Calculated properties

| formula | symmetry | system | theory | remark | result |
|---|---|---|---|---|---|
| rocksalt MgO | - | complex formed by Ti substituting for Mg and Li substituting for Mg (Ti_Mg–Li_Mg), charge 0, spin 1/2, about Cs symmetry, nucleus: Ti with 6 O at 1.97 to 2.13 Å, part of the defect and with the most spin | HSE | not checked against measurements | ⁴⁷Ti QCC 35.5 MHz; quadrupolar asymmetry parameter ηQ 0.12 |
| wurtzite AlN | P63mc | Sc on Al's site next to Ti on Al's site, charge -1, spin 1, about Cs symmetry, nucleus: Ti with 4 N at 2.03 to 2.22 Å, part of the defect and with the most spin | DD-PBE0 on HSE06 geometries | not checked against measurements | ⁴⁷Ti QCC 15.8 MHz |
| bixbyite In2O3 | - | complex formed by Ti substituting for In and N substituting for O (Ti_In–N_O), charge +3, spin 1/2, on the In site with 6 O at a mean 2.19 Å, about C1 symmetry, nucleus: Ti with 5 O at 1.94 to 2.00 Å and 1 N at 1.97 Å, part of the defect, 1.97 Å from the atom with the most spin | DD-PBE0 on HSE06 geometries | not checked against measurements | ⁴⁷Ti QCC 45.3 MHz |
| rutile (TiO2) | - | Os substituting for Ti (Os_Ti), charge -1, spin 1/2, about C2h symmetry, nucleus: Ti with 6 O at 1.87 to 2.05 Å, 2.84 Å from the atom with the most spin, mean of 2 alike | PBEsol on HSE06 geometries | not checked against measurements | ⁴⁷Ti QCC 11.7 MHz |